Computed values

Q: What does r²SCAN+rVV10 give for Sn5SbTe4 in I4/m?
A: The DOS at E$_{F}$ with SOC is 0.37 per eV per atom.